One impact of a neutral 6.8 eV Xe atom on clean Pt(111) (incident at 30° from the normal, on a line that passes 1.24 Å from Pt at the top and 1.32 Å from Pt at the top, slab at 0 K, depths below the host's highest atom, negative above it) was studied in r²SCAN molecular dynamics (remark: one trajectory, not a mean), where its kinetic energy of the slab (at 122.3 fs) equals 2.03 eV, its kinetic energy of the slab (at 152.3 fs) equals 1.38 eV, its kinetic energy of the slab (at 210.4 fs) equals 1.24 eV, its kinetic energy of the slab (at 239.1 fs) equals 1.41 eV, its kinetic energy of the slab (at 267.8 fs) equals 1.42 eV and its kinetic energy of the slab (at 325.5 fs) equals 1.65 eV.

Within r²SCAN, the N_O defect in a-In-Zn-O (In/Zn = 2/1) (at an O site originally bonded to In at 2.05 Å, In at 2.10 Å, In at 2.20 Å, In at 2.34 Å) (remark: a learned potential made the glass; not checked against measurements, and a related check on crystals missed; one site in one model; in a larger cell the conduction band may take its electrons) is found to have a transition level above valence band (+1/-1) of 1.23 eV.

The Ge–vacancy complex (Ge(Al)–Va(Al)) in α-Al2O3 (charge -1, spin 1/2, about C1 symmetry) was studied in r²SCAN on HSE06 geometries, where its net spin on all the Al atoms equals -0.02 electrons, its net spin on all the Ge atoms equals 0.00 electrons and its net spin on all the O atoms equals 1.02 electrons.

the surface reaction Al(C2H5)2* + CoCl2* ⟶ Al(C2H5)2Cl* + CoCl* on the Al/Co-terminated CoAl(110) slab was studied in harmonic transition-state theory on optB88-vdW//rev-vdW-DF2 (remark: the same calculation in rev-vdW-DF2 missed its lab check on barriers; the program warned about an electronic state; the saddle has no imaginary mode on a rigid slab; close to its periodic image, so may depend on the cell's size; the saddle is only one stage's, and another may be higher; the barrier may be too low, as DFT didn't follow the whole path; DFT didn't follow the whole path), where its log10 of the backward rate constant in s⁻¹ (300 °C, per site at unit coverages) equals 5.8.